Computed values

| formula | symmetry | functional | result |
|---|---|---|---|
| YMgRh4Al2 | P4/mmm, #123 | r²SCAN | average Bader volume of Y 12.3 Å^3; average Bader volume of Mg 5.0 Å^3; average Bader volume of Rh 22.1 Å^3; average Bader volume of Al 7.9 Å^3 |
| TlCrP2Se7 | C2, #5 | r2SCAN+rVV10 | average Bader volume of Tl 33.8 Å^3; average Bader volume of Cr 10.8 Å^3; average Bader volume of P 14.9 Å^3; average Bader volume of Se 31.0 Å^3 |
| FrLi3I4 | Pm, #6 | r2SCAN+rVV10 | average Bader volume of Fr 45.0 Å^3; average Bader volume of Li 4.1 Å^3; average Bader volume of I 58.2 Å^3 |
| FeZrF6 | P-1, #2 | r2SCAN+U | average Bader volume of Fe 9.6 Å^3; average Bader volume of Zr 9.9 Å^3; average Bader volume of F 16.4 Å^3 |
| Nb12P7 | P-6, #174 | r²SCAN | average Bader volume of Nb 14.5 Å^3; average Bader volume of P 17.7 Å^3 |
| BaMg6Si2 | P4/mmm, #123 | r²SCAN | average Bader volume of Ba 27.1 Å^3; average Bader volume of Mg 17.4 Å^3; average Bader volume of Si 39.7 Å^3 |
| FrLa(SeO3)2 | C2/c, #15 | r²SCAN | average Bader volume of Fr 38.5 Å^3; average Bader volume of La 18.7 Å^3; average Bader volume of Se 16.2 Å^3; average Bader volume of O 16.8 Å^3 |
| Er3Cu4Sn4 | C2/m | r²SCAN | average Bader volume of Er 16.9 Å^3; average Bader volume of Cu 16.1 Å^3; average Bader volume of Sn 26.5 Å^3 |
| Ag4Au3Sn2 | C2/m, #12 | r²SCAN | average Bader volume of Ag 17.1 Å^3; average Bader volume of Au 20.8 Å^3; average Bader volume of Sn 18.8 Å^3 |
| Y6InSe5 | C2/m | r2SCAN+rVV10 | average Bader volume of Y 16.4 Å^3; average Bader volume of In 38.2 Å^3; average Bader volume of Se 32.1 Å^3 |
| La4AlTe3 | P2/c | r2SCAN+rVV10 | average Bader volume of La 25.5 Å^3; average Bader volume of Al 39.8 Å^3; average Bader volume of Te 42.9 Å^3 |
| InGa5As4 | R3m | r2SCAN+rVV10 | average Bader volume of In 30.4 Å^3; average Bader volume of Ga 18.4 Å^3; average Bader volume of As 28.3 Å^3 |
| L12 ScIr3 | Pm-3m | r²SCAN | average Bader volume of Sc 8.6 Å^3; average Bader volume of Ir 17.2 Å^3 |
| HfIrAl | Pnma, #62 | r²SCAN | average Bader volume of Hf 13.5 Å^3; average Bader volume of Ir 30.9 Å^3; average Bader volume of Al 6.6 Å^3 |
| Sc3AlGe2 | Immm | r²SCAN | average Bader volume of Sc 12.2 Å^3; average Bader volume of Al 17.1 Å^3; average Bader volume of Ge 30.9 Å^3 |
| C9H10O4 | P1, #1 | r2SCAN+rVV10 | average Bader volume of C 9.1 Å^3; average Bader volume of H 5.3 Å^3; average Bader volume of O 15.5 Å^3 |
| C16H10O4 | P-1 | r2SCAN+rVV10 | average Bader volume of C 9.2 Å^3; average Bader volume of H 6.2 Å^3; average Bader volume of O 14.4 Å^3 |
| Ca2Rh4IrB4 | Fmmm | r²SCAN | average Bader volume of Ca 12.7 Å^3; average Bader volume of Rh 17.0 Å^3; average Bader volume of Ir 20.9 Å^3; average Bader volume of B 8.8 Å^3 |
| Sb2As | C2/m | r2SCAN+rVV10 | average Bader volume of Sb 27.4 Å^3; average Bader volume of As 24.5 Å^3 |
| Li4Fe3Sn2V3O16 | P1 | r2SCAN+U | average Bader volume of Li 3.0 Å^3; average Bader volume of Fe 7.6 Å^3; average Bader volume of Sn 10.2 Å^3; average Bader volume of V 7.2 Å^3; average Bader volume of O 13.5 Å^3 |
| Pb2InGeS5 | Cmc21 | r²SCAN | average Bader volume of Pb 24.5 Å^3; average Bader volume of In 16.1 Å^3; average Bader volume of Ge 14.3 Å^3; average Bader volume of S 26.9 Å^3 |
| Ba2PtSe | R-3m, #166 | r2SCAN+rVV10 | average Bader volume of Ba 27.4 Å^3; average Bader volume of Pt 40.2 Å^3; average Bader volume of Se 41.2 Å^3 |
| Ta3V2B6 | Cmmm, #65 | r²SCAN | average Bader volume of Ta 12.1 Å^3; average Bader volume of V 9.3 Å^3; average Bader volume of B 9.0 Å^3 |
| LaCuSnSeS2 | Cmcm, #63 | r²SCAN | average Bader volume of La 21.1 Å^3; average Bader volume of Cu 13.8 Å^3; average Bader volume of Sn 24.0 Å^3; average Bader volume of Se 30.5 Å^3; average Bader volume of S 28.8 Å^3 |